When Fe1 Ni1 Se4 (No. 12) is calculated with rMS-RPBEl, the DOS near EF (about ±0.2 eV) is 0.521 states/eV per atom, the spin polarization around the Fermi energy is -42.07 % and the largest atomic spin magnetic moment is 1.426 μB. We ran DFT-LDA on a (110) slab of Ti1 Zn1 Zr4 (No. 123) (film 4.4 angstroms in thickness) and found that its DOS near EF (about ±0.2 eV) is 1.357 states/eV per atom. When MnCo5Ga4 (P4/mmm) is calculated with DFT (PBEsol), the DOS near EF (about ±0.2 eV) is 0.592 states/eV per atom, the spin polarization around the Fermi energy is 43.31 % and the largest atomic spin magnetic moment is 2.783 μB. We ran DFT (PBEsol) on a (110) slab of Co1 Ga4 Rh3 (No. 123) (film 8.4 angstroms in thickness) and found that its DOS near EF (about ±0.2 eV) is 0.512 states/eV per atom, its spin polarization around the Fermi energy is -12.19 % and its largest atomic spin magnetic moment is 0.199 μB. We ran DFT (PBEsol) on a (100) slab of Al1 In8 (film thickness ~10 Å) and found that its DOS near EF (about ±0.2 eV) is 0.482 states/eV per atom. We ran DFT (PBEsol) on a (100) slab of Cu1 Ni4 Sn1 (No. 12) (film 11.5 angstroms in thickness) and found that its DOS near EF (about ±0.2 eV) is 1.118 states/eV per atom. We ran DFT-LDA on a (001) slab of Cr1 W2 (No. 63) (film 4.3 angstroms in thickness) and found that its DOS near EF (about ±0.2 eV) is 1.079 states/eV per atom. When a (010) slab of At1 Ba2 N2 (No. 15) (film 4.4 angstroms in thickness) is calculated with r2SCAN meta-GGA (remark: doubtful), the DOS near EF (about ±0.2 eV) is 0.363 states/eV per atom. When a (010) slab of Mg2 Pd3 Zn4 (No. 12) (film 5.9 angstroms in thickness) is calculated with optB88-vdW, the DOS near EF (about ±0.2 eV) is 0.354 states/eV per atom. When a (110) film of LaYAgCu (about 8 Å thick, with Au for the outermost Ag) is calculated with DFT (PBEsol), the DOS near EF (about ±0.2 eV) is 0.905 states/eV per atom. When a (0001) slab of D019 La3Al (film 8.1 angstroms in thickness) is calculated with DFT (PBEsol), the DOS near EF (about ±0.2 eV) is 1.202 states/eV per atom. We ran HSE06 hybrid DFT on Bi1 Sb4 Sn5 (No. 139) and found that its DOS near EF (about ±0.2 eV) is 0.486 states/eV per atom. We ran HSEsol on Fe6 Ni2 Pd1 Pt1 (No. 99) and found that its DOS near EF (about ±0.2 eV) is 0.317 states/eV per atom, its spin polarization around the Fermi energy is -33.22 % and its largest atomic spin magnetic moment is 3.496 μB. When a (110) slab of Ag1 Au1 Pt1 Zn1 (No. 99) (film 4.1 angstroms in thickness) is calculated with DFT (PBEsol) (remark: doubtful), the DOS near EF (about ±0.2 eV) is 0.539 states/eV per atom. When Ir2 La1 Sb1 Sn1 (No. 129) is calculated with DFT (PBEsol), the DOS near EF (about ±0.2 eV) is 0.604 states/eV per atom, the GH is 44.05 GPa, the aggregate Young's modulus Y (VRH) is 120.0 GPa, the elastic stiffness constant C11 is 190.7 GPa, the elastic stiffness constant C12 is 99.39 GPa and the elastic stiffness constant C13 is 129.8 GPa. We ran MS-B86bl on a (100) slab of Cu1 Sb2 Yb1 (film thickness ~13 Å) and found that its DOS near EF (about ±0.2 eV) is 0.472 states/eV per atom. When a (001) slab of Fe2 Pd7 (No. 69) (film 11.6 angstroms in thickness) is calculated with HSEsol, the DOS near EF (about ±0.2 eV) is 0.296 states/eV per atom, the spin polarization around the Fermi energy is -25.58 % and the largest atomic spin magnetic moment is 3.875 μB. When TiFe3Al2 (P4/mmm) is calculated with r2SCAN meta-GGA, the DOS near EF (about ±0.2 eV) is 0.550 states/eV per atom, the spin polarization around the Fermi energy is -50.71 % and the largest atomic spin magnetic moment is 1.916 μB. We ran r2SCAN meta-GGA on Ga3 N1 P1 Sb1 (No. 8) and found that its DOS near EF (about ±0.2 eV) is 0.099 states/eV per atom. We ran rev-vdW-DF2 on Ru3 Si2 W1 (No. 123) and found that its DOS near EF (about ±0.2 eV) is 0.370 states/eV per atom. When the (110) surface of Sc4O (Cmce) (8.4 Å film) is calculated with DFT (PBEsol), the DOS near EF (about ±0.2 eV) is 1.622 states/eV per atom. We ran r2SCAN meta-GGA on Mo1 W2 (No. 139) and found that its DOS near EF (about ±0.2 eV) is 0.454 states/eV per atom and its mean carrier speed at the Fermi energy is 7.584 10⁵ m/s. We ran DFT (PBEsol) on the (100) surface of Zr6C2N (P42/mnm) (10.8 Å film) and found that its DOS near EF (about ±0.2 eV) is 0.777 states/eV per atom. We ran optB88-vdW on Zn1 Zr5 (No. 123) and found that its DOS near EF (about ±0.2 eV) is 1.321 states/eV per atom. We ran r²SCAN+SOC on a (100) slab of Mg5 Zr4 (No. 139) (film 9.8 angstroms in thickness) (remark: doubtful) and found that its DOS near EF (about ±0.2 eV) is 0.661 states/eV per atom. When the (11-20) surface of ZrTiB4 (P6/mmm) (9.3 Å film) is calculated with HSE06 hybrid DFT, the DOS near EF (about ±0.2 eV) is 0.312 states/eV per atom. We ran vdW-DF-cx on half-Heusler CaAuBi and found that its DOS near EF (about ±0.2 eV) is 0.133 states/eV per atom. When a (010) slab of Ga2 Ir1 Zr1 (No. 63) (film 9.7 angstroms in thickness) is calculated with r²SCAN+rVV10, the DOS near EF (about ±0.2 eV) is 0.626 states/eV per atom. When AgAl3 (Pmmn) is calculated with r2SCAN meta-GGA, the DOS near EF (about ±0.2 eV) is 0.280 states/eV per atom. We ran HSEsol on the (001) surface of ScPtIn2 (Cmcm) (3.8 Å film) and found that its DOS near EF (about ±0.2 eV) is 1.083 states/eV per atom. We ran HSE06 hybrid DFT on Ag8Cu (P-1) and found that its DOS near EF (about ±0.2 eV) is 0.217 states/eV per atom. We ran MS-PBEl on a (010) slab of Nb1 Ti3 (No. 38) (film 9.5 angstroms in thickness) and found that its DOS near EF (about ±0.2 eV) is 1.332 states/eV per atom.